Calculations on the band of the N-C stretch of CH2 bonded to C and N (mixed with the N-C stretch of CH3 bonded to N; skeletal bend at Hf bonded to three N and two O; the higher in wavenumber of 2 such; one mode per cell) at the reacting site after the step O-H* + Hf(NEtMe)4 → O-Hf(NEtMe)3* + HNEtMe on SiO₂(101) (α-cristobalite, 4.9 single silanols/nm²) (A_cell = 1.6 nm²) with r²SCAN+rVV10 (remark: such values missed their lab check in r2SCAN+rVV10; the product may have lower forms) yield a harmonic wavenumber of 1172 cm^-1.